According to r2SCAN, beta-SrCN2 in R-3m has a ΔHf of -0.98 eV/atom. Experiment gives SrCN2 (phase not stated) a formation enthalpy of -72.5 kcal/mol (298 K).